Calculated properties

| Formula | Space group | System | Functional | Remark | Distance between the Sn-Sn neighbours that the load stretches most (at 5% tensile strain) [Å] | Distance between the Sn-Sn neighbours that the load stretches most (at 7.5% tensile strain) [Å] | Distance between the Sn-Sn neighbours that the load stretches most (at 10% tensile strain) [Å] | Distance between the Sn-Sn neighbours that the load stretches most (at 12.5% tensile strain) [Å] | Distance between the Sn-Sn neighbours that the load stretches most (at 15% tensile strain) [Å] | Distance between the Sn-Sn neighbours that the load stretches most (at 17.5% tensile strain) [Å] |
|---|---|---|---|---|---|---|---|---|---|---|
| tetragonal tin (Sn) | I4_1/amd, #141 | A5-type structure, uniaxial tensile stress along [001], all other stress components zero | r2SCAN | past the first instability in r2SCAN | 3.351 | 3.431 | 3.511 | 3.591 | 3.670 | 3.750 |